Within DFT (r2SCAN), Y2GaTe in Cmcm is found to have a site magnetic moment (max.) of 0.04 Bohr magnetons, a μ0M of 0.02 T and a magnitude of the spin polarisation P at the Fermi energy of 8 %.